First-principles data

crystal & symmetry & functional & remark & result \\
\hline
HgZnS2 & I-42d & HSE06 + SOC & - & 900 K conductivity-to-relaxation-time ratio (undoped) 0.00025 ×10¹⁸ per Ω m s \\
HfTe5 & Cm & r²SCAN+rVV10 and r²SCAN & signs depend on the cell's orientation & piezoelectric coefficient d31 7.5 pC/N; piezoelectric coefficient d32 -1.2 pC/N; piezoelectric coefficient d33 5.4 pC/N; piezoelectric coefficient d35 -15.7 pC/N \\